Compound & Symmetry & Theory & net spin moment [μB/atom] \\
\hline
rhombohedral Cs$_4$Ce$_3$YSe$_8$ & R-3m & r²SCAN+rVV10 & 0.06 \\
hexagonal Ti$_5$AgSn$_3$ & P6$_3$/mcm & r2SCAN & 0.24 \\